We ran PBEsol (partly with r2SCAN force constants) + T-matrix and Boltzmann transport on C on B's site in cubic BAs [F-43m] (charge +1, no free-carrier scattering, 1e20 defects/cm³) (remark: the same calculation in r2SCAN missed its lab check on dopants that give free carriers) and found that its mean phonon-defect scattering rate from the mass change alone (1.5 THz) is 6.4e-05 ns⁻¹, its mean phonon-defect scattering rate from the mass change alone (2 THz) is 0.00021 ns⁻¹, its mean phonon-defect scattering rate from the mass change alone (3 THz) is 0.0013 ns⁻¹, its mean phonon-defect scattering rate from the mass change alone (4 THz) is 0.0067 ns⁻¹, its mean phonon-defect scattering rate from the mass change alone (6 THz) is 0.013 ns⁻¹ and its mean phonon-defect scattering rate from the mass change alone (8 THz) is 0.0025 ns⁻¹. We ran DFT-r2SCAN on a Ga atom (bonded to 4 O at 1.82 to 1.88 Å) in amorphous Ga-Zn-O with Ga:Zn = 2:1 (defect-free, melt-quenched sample 2) (remark: such values missed their lab check; a learned potential made the glass) and found that its quadrupole coupling C_Q of ⁷¹Ga is -13.6 MHz and its field-gradient asymmetry η is 0.33. We ran detailed balance with unit sticking on r2SCAN+rVV10//rev-vdW-DF2 on HCHO adsorbed on the Al-terminated θ-CuAl₂(001) surface (remark: the same calculation in rev-vdW-DF2 missed its lab check on binding energies) and found that its log10 of the desorption rate constant in s⁻¹ (200 °C) is -11.8, its log10 of the desorption rate constant in s⁻¹ (300 °C) is -6.7 and its log10 of the desorption rate constant in s⁻¹ (400 °C) is -3.2. When one Rh atom on defect-free freestanding single-layer 1T-PtSe₂ is calculated with rev-vdW-DF2 on r2SCAN+rVV10 geometries (remark: not checked against measurements; may not be converged), the barrier to pass through the sheet from its deepest site is 1.44 eV. When one Ar atom in amorphous SiO₂ (OH/Si = 1/6, modeled as Si₃₆O₇₅H₆) (saddle point at one simulation cell's bottleneck, Si11O11 ring, centered 1.51 Å from the closest atom of the pristine glass, closest contact Ar···H = 2.49 Å) is calculated with r2SCAN+rVV10 (remark: the glass is a bond-switching model), the Bader charge of Ar is 0.00 e, the largest displacement of an atom of the glass is 2.06 Å, the strain energy of the glass is 0.88 eV and the strain energy that stays once the gas is removed is 0.03 eV. When CH₂(ads) on Mo₅Si₃(110) with Si termination is calculated with rev-vdW-DF2, the net Bader charge on the adsorbate is -1.23 e, the work function change on adsorption (one adsorbate per 1.01 nm²) is -0.31 eV and the highest harmonic wavenumber of the adsorbate is 3027 cm-1. When oxygen-site sulfur in monoclinic ZrO₂ [P2₁/c] (O site in a shell of 3 Zr, mean radius 2.09 Å, charge states +6 and +5 with net moments of 0 μB and 1 μB respectively, the +6 state being metastable) is calculated with DFT-HSE06 (remark: it has rearranged away from the named sites; one charge is never the lowest (negative U); an unsure charge correction; such values missed their lab check), the relaxation energy (charge +6, from the geometry of charge +5) is 3.11 eV and the relaxation energy (charge +5, from the geometry of charge +6) is 2.23 eV. When aluminum-site sodium in YAG (Y₃Al₅O₁₂) (Wyckoff 16a site, 6-fold coordinated by O, mean neighbour distance 1.92 Å) is calculated with DD-RSH-CAM (remark: a charge may not be stable; the host's gap may be too wide), the transition level above valence band (0/-1) is 2.49 eV and the transition level below conduction band (0/-1) is 5.60 eV. We ran BEEF-vdW on rev-vdW-DF2 geometries on an ordered monolayer of the thiol C8H18S (R-SH → RS* + H*, R = octyl, H* on a surface anion) on bare rutile TiO2(110) (remark: this kind of calculation missed its lab check; sensitive to the slab's thickness; at one density or more, not every molecule is bonded to the surface; at one density or more, protons moved, so the layer isn't quite the equation's product) and found that its packing density with the lowest energy per molecule (out of 2.61, 3.49 and 5.23) is 2.61 molecules/nm². When an O vacancy in amorphous Ga-Zn oxide (Ga:Zn = 1:2) (156-atom sample no. 5, Fermi level at the conduction band minimum, against ½O2) is calculated with HSE06 (relaxed in HSE06) (remark: a learned potential made the glass; not checked against measurements), the lowest formation energy plus long-range migration barrier (charge +2) is 4.88 eV. We ran RPBE//r2SCAN+rVV10 on the reaction O-Hf(NEtMe)3* + H2O → O-Hf(NEtMe)2(OH)* + HNEtMe (co-reactant's ligand exchange; following O-H* + Hf(NEtMe)4 → O-Hf(NEtMe)3* + HNEtMe; the grafted Hf is bonded to one O and one OH of the surface) on amorphous Ta₂O₅ with 4.7 OH/nm² (1.27 nm² surface cell) (remark: not checked against measurements; one patch of a glass that a learned potential made) and found that its adsorption energy before reaction (negative if bound) is -0.44 eV, its reaction energy (from the separated reactants to the separated products) is -0.93 eV, its reaction energy (from the separated reactants to the separated products, at the best site found) is -1.32 eV, its reaction energy (from the separated reactants to the adsorbed products, before desorption) is -0.94 eV and its desorption energy of the gaseous product is 0.01 eV. We ran DFT-r2SCAN on an O atom (bonded to 4 In; 2.71 Å from the defect) at an O vacancy (charge +2; the missing O was bonded to 4 In and 1 Ga; nearest metals Ga at 2.2 Å, In at 2.2 Å, In at 2.4 Å, In at 2.5 Å and In at 2.6 Å) in amorphous In-Ga-O with In:Ga = 3:1 (remark: such values missed their lab check; a learned potential made the glass; includes a lasting rearrangement of the glass) and found that its quadrupole coupling C_Q of ¹⁷O is 2.99 MHz and its field-gradient asymmetry η is 0.61. We ran DFT-PBEsol on the 180° domain wall on the (314̄0) plane in wurtzite GaN (IDB*-type boundary kinked every 3½ cells, advancing by displacement of its kinks, biaxially strained by -3% in the plane normal to the polar axis) (remark: not checked against measurements) and found that its wall energy is 422.4 mJ/m², its barrier for the whole wall to move one step is 191.3 mJ/m² and its change in polarization across the wall is 293.4 μC/cm². When Ni(C₂H₄)⁺ formation via neutral loss of CO from Ni(C₂H₄)(CO)⁺ in the gas phase is calculated with ωB97M-V//ωB97X-D3(BJ) (remark: not checked against measurements; unsure, as CCSD(T) disagrees; the double hybrid and the other functionals disagree), the dissociation energy at 0 K is 1.47 eV. We ran r2SCAN ΔSCF on magnesium-site boron in Mg1 O1 (charge +1, atom: O with 5 Mg at 2.00 to 2.06 Å, 2.9 Å from the defect) (remark: such values missed their lab check) and found that its core-level O 1s binding-energy shift (relative to the perfect crystal) is -0.39 eV, its initial-state part of the O 1s shift (relative to the perfect crystal) is -0.43 eV and its final-state (screening) part of the O 1s shift (relative to the perfect crystal) is 0.04 eV. When NO* → N* + O* on Al-terminated Al₃Ti(110) is calculated with RPBE//rev-vdW-DF2, the activation barrier from the adsorbed reactant is 0.09 eV.